a-InGaZnO₄ model prepared by cooling at 3 K/ps, Zn atom (bonded to 5 O; to 4 O without the defect; 3.83 Å from the defect) at interstitial H (charge -1; as H on metal; nearest metals Zn at 1.8 Å, In at 1.9 Å, Zn at 2.5 Å, In at 3.4 Å and Zn at 3.5 Å); r2SCAN (remark: not checked against measurements; a learned potential made the glass; usually not the lowest form at this charge; includes a lasting rearrangement of the glass; without the cell's charged background, about 0.2 eV higher per unit of positive charge; with the core hole its sign may differ); initial-state contribution to the Zn 1s binding energy shift from the average over Zn atoms in the defect-free film: 0.00 eV; initial-state ΔBE(Zn 1s) vs. the same atom without the defect: 0.00 eV